Task: estimate the RPBE ΔSCF on r²SCAN+rVV10 geometries result for a surface Co atom (bonded to 9 Co, and to Si of the adsorbate; level with the adsorbate-free surface's top heavy atom) beside reacted SiI4 (split into Si (on Co) and 4 × I (on Co)) on adsorbate-free Co(0001) (surface coverage 1.19 nm⁻²) (remark: its lab check passed, but had no case like this; other products may be lower; about the mean of a spin-split line).
Answer: Co 2p3/2 CLS relative to the substrate component -0.11 eV

Q: What does PBEsol ΔSCF on r²SCAN+rVV10 geometries give for a Co atom (in C5H5Co; bonded to 5 C, and to 4 Al of the surface) of the adsorbed product of the step CoCp2 → Co(C5H5)* + C5H5* on adsorbate-free Al(111) (surface coverage 0.91 nm⁻²) (remark: not checked against measurements; the product may have lower forms; less sure for a transition metal in a compound)?
A: The core-level Co 2p3/2 binding-energy shift (relative to Co bonded to 7 C in gaseous CoCp(CO)2, after adding the adsorbate-free surface's work function) is -3.80 eV.